We ran rev-vdW-DF2 on the transfer of hfac from adsorbed BOC(CF<sub>3</sub>)(CHC(CF<sub>3</sub>)(O)) to the Ir(100) surface to leave an adsorbed B atom (hfac: hexafluoroacetylacetonate) and found that its B-O distance in the transition state (breaking bond) is 2.02 Å, its magnitude of the transition state's imaginary frequency (rigid slab) is 272 cm-1, its net Bader charge on the adsorbate in the transition state is -0.63 e and its zero-point correction to the forward barrier is -0.02 eV.